DFT results

crystal & symmetry & functional & rate of change of the band gap with pressure [meV/GPa] & calculated volume deformation potential of the band gap a$_{V}$ [eV] & calculated derivative of the smallest direct gap with respect to ln V [eV] & logarithmic volume derivative of the magnetic moment & bulk modulus (K) [GPa] \\
\hline
CoAl2S4 & Fd-3m & r2SCAN & -29.8 & 2.79 & 2.66 & 0.18 & 93.3 \\